Calculated properties

Crystal  Space group  Case  Method  Remark  top zone-centre optical mode [cm-1]
C4H6N2Te2Ge  No. 59  P = 3 GPa  r²SCAN+D3(BJ)  without LO-TO splitting  3171
Hf5As4  I4/m  -  PET-OMAD-S (machine-learned potential)  without LO-TO splitting  228
AlCoIrTi  No. 93  -  PBEsol  without LO-TO splitting  392
IrNi3Cu6Al2  P3m1  -  PET-OMat-S (machine-learned potential)  without LO-TO splitting  311